DFT results

Dy2O3 (Ia-3), Rh on Dy's site, on the 8a site with 6 O neighbours at a mean 2.28 Å, in the growth that favours it most, with chemical potentials relative to the elements of 0 eV for Rh and -6.89 eV for Dy / r²SCAN with HSE06 band edges (remark: a lower state may be missing; the defect may not keep this charge in a larger cell; an unsure finite-size correction; the guest's 4f shell is frozen; not checked against measurements) / formation energy with Fermi level at valence band top (charge +4): -1.89 eV
Ga3AlP4 (P-43m), interstitial Li, an ordered alloy, in the growth that favours it most, with chemical potentials relative to the elements of -0.9 eV for Li / r²SCAN with HSE06 band edges (remark: a lower state may be missing; not checked against measurements) / formation energy with Fermi level at valence band top (charge +1): -0.54 eV / formation energy with Fermi level in mid gap: 0.61 eV
MgZnO2 (Pmc21), Y on Mg's site, an ordered alloy, in the growth that favours it most, with chemical potentials relative to the elements of -4.76 eV for Y and -2.66 eV for Mg / r²SCAN with HSE06 band edges + a hydrogenic model with r²SCAN's band mass (remark: the host itself is unstable; the chemical potentials are unsure; not checked against measurements) / formation energy with Fermi level at valence band top (charge 0): 1.60 eV
cubic ordered In0.25Al0.75As (P-43m, #215), Ir-for-Al substitution (Ir_Al), alloy with ordered site occupancies, growth conditions best suited to forming the defect, μ_Ir − μ_Ir(elemental) = -1.11 eV, μ_Al − μ_Al(elemental) = -0.96 eV / r²SCAN with HSE06 band edges (remark: the defect may not keep this charge in a larger cell; not checked against measurements) / formation energy with Fermi level at valence band top (charge +3): 2.89 eV
cubic MgO (Fm-3m, #225), C-for-O substitution (C_O), under the most favourable growth conditions for the dopant, Δμ_C = 0 eV and Δμ_O = -5.95 eV relative to the elemental phases / r²SCAN with HSE06 band edges (remark: an unsure finite-size correction; not checked against measurements) / formation energy with Fermi level at valence band top (charge +6): -3.48 eV
ordered Hf0.5Zr0.5O2 (P-1, #2), Cd-for-Zr substitution (Cd_Zr), alloy with ordered site occupancies, growth conditions best suited to forming the defect, μ_Cd − μ_Cd(elemental) = -1.42 eV, μ_Zr − μ_Zr(elemental) = -9.04 eV / r²SCAN with HSE06 band edges + a polaron self-interaction correction (remark: not checked against measurements) / formation energy with Fermi level at valence band top (charge -1): 4.67 eV
Al8SbAs7 (F-43m), Hf on Al's site, an ordered alloy, on the 16e site with 4 As neighbours at a mean 2.48 Å, in the growth that favours it most, with chemical potentials relative to the elements of -1.23 eV for Hf and -0.18 eV for Al / r²SCAN with HSE06 band edges + a polaron self-interaction correction (remark: not checked against measurements) / formation energy with Fermi level at valence band top (charge 0): 2.24 eV
Aurivillius-phase SrBi2Ta2O9 (Cmc2_1, #36), Se-for-O substitution (Se_O), Wyckoff 8b site with 1 Ta neighbours, mean distance 1.89 Å, under the most favourable growth conditions, Δμ_Se = 0 eV and Δμ_O = -1.52 eV relative to the elemental phases / r²SCAN with HSE06 band edges (remark: not checked against measurements) / formation energy with Fermi level at valence band top (charge +2): -1.52 eV / formation energy with Fermi level at valence band top (charge +1): 0.65 eV / formation energy with Fermi level at valence band top (charge 0): 1.95 eV
rhombohedral Bi2Se3 (R-3m), interstitial F, in the growth that favours it most, with chemical potentials relative to the elements of -3.2 eV for F / r²SCAN+rVV10 with HSE06 band edges (remark: a lower state may be missing; not checked against measurements) / formation energy with Fermi level at valence band top (charge +1): 1.07 eV / formation energy with Fermi level at valence band top (charge -1): 1.55 eV / formation energy with Fermi level in mid gap: 1.15 eV
cubic ordered Ga0.875Al0.125As (F-43m, #216), H-for-As substitution (H_As), ordered alloy, 16e, Ga×4 at 2.46 Å on average, optimal growth conditions for the defect, Δμ_H = -0.71 eV, Δμ_As = -0.9 eV (elemental reference) / r²SCAN with HSE06 band edges (remark: not checked against measurements) / formation energy with Fermi level at valence band top (charge +2): 2.04 eV / formation energy with Fermi level at valence band top (charge +1): 2.76 eV / formation energy with Fermi level at valence band top (charge 0): 3.15 eV / formation energy with Fermi level at valence band top (charge -1): 4.34 eV / formation energy with Fermi level at valence band top (charge -2): 5.32 eV / formation energy with Fermi level at valence band top (charge -3): 7.12 eV
Ge4SeS3 (P-1), Er on Ge's site, an ordered alloy, on the 2i site with 3 S neighbours at a mean 2.44 Å, in the growth that favours it most, with chemical potentials relative to the elements of -5.03 eV for Er and 0 eV for Ge / r²SCAN+rVV10 with HSE06 band edges (remark: the guest's 4f shell is frozen; not checked against measurements) / formation energy with Fermi level at valence band top (charge +1): 0.45 eV / formation energy with Fermi level in mid gap: 1.26 eV
wurtzite BeO (P63mc), Se on O's site, in the growth that favours it most, with chemical potentials relative to the elements of 0 eV for Se and -4.08 eV for O / r²SCAN with HSE06 band edges (remark: not converged with the cell's size; not checked against measurements) / formation energy with Fermi level at valence band top (charge +2): 0.69 eV / formation energy with Fermi level at valence band top (charge +1): 2.46 eV / formation energy with Fermi level at valence band top (charge 0): 4.88 eV / formation energy with Fermi level at valence band top (charge -1): 14.03 eV / formation energy with Fermi level at valence band top (charge -2): 22.80 eV / formation energy with Fermi level in mid gap: 4.88 eV
stibnite Sb2S3, Cl-for-S substitution (Cl_S), Wyckoff position 4c, coordinated by 3 Sb at an average distance of 2.75 Å, most favourable growth conditions, Δμ_Cl = -1.52 eV and Δμ_S = -0.53 eV relative to the elemental phases / r²SCAN+rVV10 with HSE06 band edges (remark: not checked against measurements) / formation energy with Fermi level at valence band top (charge +1): -0.86 eV / formation energy with Fermi level at valence band top (charge 0): 0.88 eV / formation energy with Fermi level at valence band top (charge -1): 1.99 eV / formation energy with Fermi level in mid gap: 0.05 eV
cubic ordered In0.25Al0.75P (P-43m, #215), Ca-for-In substitution (Ca_In), ordered alloy, elemental reference states for all atomic chemical potentials / hybrid DFT (HSE06) (remark: not converged with the cell's size; a lower state may be missing; not checked against measurements) / formation energy with Fermi level at valence band top (charge 0): 1.00 eV
tetragonal ordered In0.5Al0.5P (P-4m2, #115), Si-for-In substitution (Si_In), under the most favourable growth conditions for the dopant, Δμ_Si = 0 eV and Δμ_In = -0.39 eV relative to the elemental phases / r²SCAN with HSE06 band edges + a hydrogenic model with r²SCAN's band mass (remark: not checked against measurements) / formation energy with Fermi level at valence band top (charge 0): 1.31 eV
tetragonal ordered Ga0.5Al0.5Sb (P-4m2, #115), Co interstitial defect (Co_i), ordered alloy, under the most favorable growth conditions for the defect, Δμ_Co = -0.6 eV relative to the elemental phase / r²SCAN+rVV10 with HSE06 band edges (remark: a lower state may be missing; not checked against measurements) / formation energy with Fermi level at valence band top (charge +1): 1.70 eV / formation energy with Fermi level at valence band top (charge 0): 2.68 eV / formation energy with Fermi level at valence band top (charge -1): 4.08 eV / formation energy with Fermi level at valence band top (charge -2): 5.38 eV / formation energy with Fermi level in mid gap: 2.24 eV